Simulation summary

## α-Al2O3, substitutional Co on the Al site (Co_Al), charge -2, spin 1, about C3 symmetry, nucleus: Al with 6 O at 1.77 to 2.02 Å, 3.18 Å from the atom with the most spin, mean of 3 alike
PBEsol on HSE06 geometries results
remark: the isotropic part lacks core polarization
²⁷Al Fermi contact coupling A_iso: -0.63 MHz
axial part b of the aluminum-27 hyperfine interaction (A∥ = A_iso + 2b): 0.60 MHz